DFT-r2SCAN gives BaIrOsO6 (Imma, orthorhombic) a V/N of 13.9 Å3/atom.

DFT-r2SCAN predicts that Sr3Pd2Ga (Pnma, orthorhombic) has a V/N of 29.4 Å3/atom.